amorphous InGaZnO4, O atom (bonded to 1 In, 1 Ga and 2 Zn; 3.92 Å from the defect) at an O vacancy holding one H (charge +1; as H on metal; the missing O was bonded to 1 In, 2 Ga and 1 Zn; nearest metals Zn at 2.0 Å, Ga at 2.2 Å, In at 2.3 Å, Zn at 3.3 Å and Ga at 3.4 Å); r2SCAN (remark: not checked against measurements; a learned potential made the glass; includes a lasting rearrangement of the glass; without the cell's charged background, about 0.2 eV higher per unit of positive charge; with the core hole its sign may differ); initial-state O 1s binding-energy shift (relative to its element's mean in the defect-free film): -0.84 eV; initial-state O 1s binding-energy shift (relative to the same atom without the defect): -0.06 eV